DFT results

Formula & Case & Theory & Remark & E$_{seg}$(L9→L1), that site's Br going to ½ Br$_{2}$(g), negative if favourable [eV] \\
\hline
Br/Si(001)-(2×1) & neutral N atom on Si's site, 2.36 nm² supercell & RPBE//r²SCAN+rVV10 & r2SCAN+rVV10 missed its lab check & -0.88 \\